We ran PBEsol+SOC on Se substituting for O in cubic BaFeO3 (Pm-3m) (8.33% Se) and found that its density of states within about 0.4 eV of the Fermi energy is 0.326 states/eV per atom, its cell spin magnetic moment is 15.81 μ_B, its largest local magnetic moment (spin contribution) is 3.147 μ_B and its largest absolute orbital contribution to an atom's magnetic moment is 0.044 μ_B. We ran optB88-vdW on Al3 Ba2 Ga4 Mg1 (P-4m2) and found that its density of states within about 0.4 eV of the Fermi energy is 0.312 states/eV per atom. We ran HSE on an Au atom occupying an Al lattice site (site 5 of 5) in titanium trialuminide (I4/mmm) (8.33% Au) and found that its density of states within about 0.4 eV of the Fermi energy is 0.370 states/eV per atom. We ran r²SCAN on Al6 Au2 Pd1 (C2/m) and found that its density of states within about 0.4 eV of the Fermi energy is 0.315 states/eV per atom.